We ran r²SCAN+D3(BJ) on a sheet of β-GaS in P63/mmc (3 layers) and found that its E$_{vac}$ − E$_{CBM}$ is 3.87 eV. We ran HSE06@PBE on NbOI$_{2}$ (niobium oxide diiodide) in C2 and found that its computed minimum direct band gap is 1.705 eV.